CrCoPt2 (space group P4/mmm), +4.5% biaxial strain in the (001) plane
functional: r2SCAN
density of electronic states g(E) within roughly 0.2 eV on either side of the Fermi level: 1.168 states/eV per atom
spin polarization near the Fermi level: -25.63 %
maximum spin magnetic moment on a single atom: 3.187 Bohr magnetons

tetragonal Ag2Nb5 (space group I4/mmm)
functional: vdW-DF-cx
density of electronic states g(E) within roughly 0.2 eV on either side of the Fermi level: 0.874 states/eV per atom

trigonal Hg2ZnSSe2 (space group P3m1)
functional: PBEsol
density of electronic states g(E) within roughly 0.2 eV on either side of the Fermi level: 0.428 states/eV per atom

orthorhombic Zn2AuAgY4 (space group Pmm2)
functional: r2SCAN+rVV10
density of electronic states g(E) within roughly 0.2 eV on either side of the Fermi level: 0.631 states/eV per atom

PtCo4In (space group P-6m2)
functional: OFR2
density of electronic states g(E) within roughly 0.2 eV on either side of the Fermi level: 1.236 states/eV per atom
spin polarization near the Fermi level: -68.14 %
maximum spin magnetic moment on a single atom: 1.750 Bohr magnetons

trigonal Ga2Li2MgSr (space group P-3m1)
functional: r2SCAN
density of electronic states g(E) within roughly 0.2 eV on either side of the Fermi level: 0.430 states/eV per atom

Sc3NiGa2Al3 (space group P-62m)
functional: TM
density of electronic states g(E) within roughly 0.2 eV on either side of the Fermi level: 0.300 states/eV per atom

tetragonal Al4Ga2CdLa (space group P4/mmm)
functional: vdW-DF-C09
density of electronic states g(E) within roughly 0.2 eV on either side of the Fermi level: 0.368 states/eV per atom

tetragonal Al2PdFe (space group P4/mmm), constrained to the FeNiAl2 lattice
functional: HSE12s
density of electronic states g(E) within roughly 0.2 eV on either side of the Fermi level: 0.167 states/eV per atom
average Fermi velocity: 8.357 10⁵ m/s

hexagonal Sn8Ru (space group P-62m)
functional: AM05
density of electronic states g(E) within roughly 0.2 eV on either side of the Fermi level: 0.536 states/eV per atom

tetragonal Cd2Ba2As2O (space group I4/mmm)
functional: r2SCAN
density of electronic states g(E) within roughly 0.2 eV on either side of the Fermi level: 0.091 states/eV per atom

orthorhombic CrVB2 (space group Amm2), constrained to the TiVB2 lattice
functional: PBEsol
density of electronic states g(E) within roughly 0.2 eV on either side of the Fermi level: 0.621 states/eV per atom
average Fermi velocity: 3.099 10⁵ m/s